Computed values

With DFT (r2SCAN), we obtain for monoclinic NaHS3 [P21] a distance to the next valence band of 0.05 eV.